Computed values

Al5 Ba1 Pd2 (100) [Immm, orthorhombic], 10.4 Å film
functional: DFT (r2SCAN)
density of states within about 0.2 eV of the Fermi level: 0.540 states/eV per atom

ordered InP0.4Sb0.6, thin (010)-oriented layer, about 9 Å thick (on the ordered crystal's own axes), with Al for the outermost In
functional: DFT (r2SCAN)
density of states within about 0.2 eV of the Fermi level: 0.411 states/eV per atom

Rb2AlGaSe3S [P1]
functional: DFT (PBEsol)
longitudinal speed of sound in a polycrystal: 2.633 km/s
transverse speed of sound in a polycrystal: 1.436 km/s
elastic Debye temperature: 153.1 K

ordered InP0.6Sb0.4 [C2, monoclinic], neutral V_P (site 2 of 2), 40-atom cell, from the pure elements
functional: DFT (r2SCAN)
formation energy: 2.23 eV

PtS [P42/mmc], Re substituting for Pt, 1 in 16
functional: DFT (r2SCAN)
remark: doubtful: the cell's symmetry or starting geometry may have kept it from a lower structure
lattice constant a: 3.495 Å
lattice constant c: 6.134 Å
mean distance from the doped site to its 4 nearest neighbours: 2.378 Å
change in volume per atom: 0.364 %

Cd1 Hg6 S5 Se1 Te1 [Cm, monoclinic]
functional: CAM-B3LYP
energy of mixing from CdHg6SeTe6 and CdHg6SeS6 in the Imm2 structure: 10.67 meV/atom

As1 Cd1 Sb1 Sn1 [R3m, rhombohedral]
functional: hybrid DFT (HSE06)
density of states within about 0.4 eV of the Fermi level: 0.049 states/eV per atom

CaCu2Ge [P63/mmc], neutral Cu interstitial, 32-atom cell
functional: DFT (r2SCAN)
largest shift of a host atom: 0.788 Å

Sn2PtSe6 [C2/m], sheet, 1 layer
functional: rVV10
cleavage energy: 0.42 J/m²

Cu3 Ge2 Ni1 Si2 Sr4 [Fmm2, orthorhombic]
functional: DFT (r2SCAN)
volume: 21.9 Å³ per atom

ordered Cs0.4Li0.6I (010) [C2/m, monoclinic], 4.7 Å film
functional: DFT (PBEsol)
surface energy: 0.12 J/m²

As1 Ga2 In2 P3 (11-20) [P3m1, trigonal], 10.1 Å film
functional: hybrid DFT (HSE06)
ionization potential: 5.53 eV

La1 Na1 S4 Sr2 [P2/m, monoclinic], neutral V_Sr (site 1 of 2), 32-atom cell
functional: hybrid DFT (HSE06)
computed widest gap near the Fermi level: 2.144 eV
computed gap between filled and empty levels: 0.000 eV
net spin moment of the cell: 1.999 μB
largest spin moment on one atom: 0.290 μB

Hf6ZrCN6 [R3m], neutral N vacancy (site 3 of 6), 56-atom cell, from the pure elements
functional: PET-OMAD-S (machine-learned potential)
formation energy: 3.69 eV

LuH2Br [R-3m], sheet, 1 layer
functional: BEEF-vdW
ionization potential: 5.35 eV

La2 O5 Re1 (100) [I4/m, tetragonal], 8.9 Å film
functional: hybrid DFT (HSE06)
computed smallest direct gap: 1.839 eV

As1 Pd2 Si1 Sr1 [I4mm, tetragonal]
functional: DFT (r2SCAN)
density of states within about 0.4 eV of the Fermi level: 0.461 states/eV per atom

MnFeCoPt [P4mm]
functional: PET-OMat-S (machine-learned potential)
elastic constant C44: 113.2 GPa
Poisson's ratio (Hill average): 0.329

Ba1 La2 O4 [Fd-3m, cubic], Hf_La, 1 in 8
functional: DFT (r2SCAN)
remark: doubtful
net spin moment of the cell: 0.698 μB
largest spin moment on one atom: 0.082 μB

ordered In0.75Ga0.25As (11-20) [P3m1, trigonal], 10.5 Å film
functional: HISS+SOC
ionization potential: 5.52 eV

Cr1 F5 S1 Zn1 [P1, triclinic], neutral V_F (site 8 of 10), 32-atom cell
functional: hybrid DFT (HSE06)
remark: doubtful: a label or description may not fit the structure that was computed
mean outward shift of the defect site's first shell of neighbours: 0.021 Å

B1 Rb1 S2, thin (11-20)-oriented layer, about 8 Å thick
functional: sX-LDA
computed smallest direct gap: 3.380 eV

Hg2 Se1 Te3 Zn2 [P-4m2, tetragonal], vanadium replacing Zn, 1 in 8
functional: r2SCAN+D3(BJ)-ATM
net spin moment of the cell: 2.926 μB
largest spin moment on one atom: 2.526 μB

CoNi2Al2 [R-3m], (0001) surface, 9.7 Å film
functional: DFT (PBEsol)
density of states within about 0.2 eV of the Fermi level: 0.850 states/eV per atom
spin polarisation near the Fermi level: 4.99 %
largest spin moment on one atom: 0.454 μB